Calculated properties

Compound	Symmetry	System	Theory	Result
Co$_2$Pt$_2$Ni$_3$	C2/m	uniaxial strain ε = +1.6% along [010]	PBEsol	net magnetization 0.9 μB per atom
Co2Sn3Pb	Fmm2	on the lattice of Rh2Sn3Pb	r2SCAN	mean distance to the closest neighbouring atom 2.782 angstrom; mean distance d$_{avg}$ of the 10 nearest atoms from the Co site 2.828 angstrom
Mo$_3$PtS$_7$Te	Pm	uniaxial strain ε = -2.4% along [100]	rev-vdW-DF2	energy relative to the unstrained structure 5.316 meV/atom; uniaxial normal stress (compression negative) -3.549 GPa
Pb7Si2C3	P3m1	-	PET-OMAD-S (machine-learned potential)	E$_{form}$ 0.8 eV per atom